{"compound": "beta-trisilicon tetranitride", "system": "substitutional Mg impurity at the Si site next to a substitutional Hf impurity at the Si site (MgSi–HfSi), charge -2, C1 but nearly Cs symmetry, local vibrational mode: the 3rd highest of 4, mostly of atoms other than the defect's Mg", "method": "HSE06 at r2SCAN's lattice", "remark": "may lie within the host's longitudinal optical band", "harmonic frequency [cm⁻¹]": 1187}
{"compound": "carborundum", "space_group": "P6_3mc, no. 186", "system": "interstitial copper at a (0001) single Shockley-type stacking fault, (4,2) in Zhdanov notation,, 6H polytype, Zhdanov stacking sequence running towards the silicon face, in the +1 charge state", "method": "r2SCAN", "remark": "not checked against measurements", "energy of segregation from the guest's lower-energy side of the polar fault to its preferred site within or next to the fault (negative when bound) [eV]": -0.003}
{"compound": "pair of neutral Cr and Ge atoms in vacuum", "system": "lowest-lying state found, measured from the free-atom dissociation limit", "method": "scalar-relativistic Hartree-Fock", "remark": "not checked against measurements", "interatomic potential at 0.25 Å [eV]": 8216.9, "interatomic potential at 0.3 Å [eV]": 5338.1, "interatomic potential at 0.35 Å [eV]": 3671.5, "interatomic potential at 0.4 Å [eV]": 2563.3, "interatomic potential at 0.45 Å [eV]": 1769.4, "interatomic potential at 0.5 Å [eV]": 1253.2}
{"compound": "the gas-phase dissociative electron attachment e⁻ + NbO(NH2)2 → Nb(NH2)2 + O⁻", "method": "ωB97M-V//ωB97X-D3(BJ)", "remark": "not checked against measurements", "thermochemical reaction threshold ΔE(0 K) [eV]": 6.26}
{"compound": "(101)-oriented α-cristobalite SiO2 with a single-silanol surface concentration of 4.9 × 10¹⁴ cm⁻²", "system": "C atom (in C2H8AlHfO3; bonded to 3 H and Al; one of 2 alike) of the adsorbed product of the step Hf-O-H* + AlMe3 → Hf-O-AlMe2* + CH4 (earlier: HfCl4 binds at O-H and loses Cl as HCl, then H2O replaces the grafted group's Cl with OH, releasing HCl (three times)), surface coverage 0.61 nm⁻²", "method": "r2SCAN+rVV10", "remark": "the product may have lower forms", "interatomic distance between bonded C and H atoms [Å]": 1.09, "interatomic distance between bonded C and Al atoms [Å]": 1.95, "height above the topmost non-hydrogen atom of the adsorbate-free surface [Å]": 4.4}
{"compound": "non-crystalline In-Zn oxide of metal composition In:Zn = 1:1", "system": "O atom (bonded to 3 In; 3.61 Å from the defect) at an O vacancy (charge +2; the missing O was bonded to 4 In; nearest metals In at 2.3 Å, In at 2.3 Å, In at 2.3 Å, In at 2.5 Å and In at 3.3 Å)", "method": "r2SCAN", "remark": "not checked against measurements; a learned potential made the glass; the structure isn't a minimum in HSE06; includes a lasting rearrangement of the glass; without the cell's charged background, about 0.2 eV higher per unit of positive charge; with the core hole its sign may differ", "initial-state ΔBE(O 1s) vs. the O mean in the defect-free film [eV]": -0.64, "initial-state chemical shift of the O 1s XPS binding energy from the same atom's defect-free value [eV]": -0.39}
{"compound": "abstraction SiHCl3(g) + Cl(g) → SiCl3(g) + HCl(g)", "method": "PW6B95-D3(BJ)//ωB97X-D3(BJ)", "ΔH of reaction at 298 K [kJ mol⁻¹]": -52.7}
{"compound": "a-InGaZnO4 model prepared by cooling at 3 K/ps", "system": "O atom (bonded to 2 Ga and 1 Zn; 2.70 Å from the defect) at interstitial H (charge +1; as a hydroxyl; nearest metals Zn at 2.4 Å, Zn at 2.5 Å, In at 2.7 Å, Ga at 2.7 Å and Zn at 2.8 Å)", "method": "HSE06 on r2SCAN geometries", "remark": "such values missed their lab check; a learned potential made the glass; includes a lasting rearrangement of the glass", "¹⁷O NMR quadrupolar coupling parameter C_Q [MHz]": 5.58}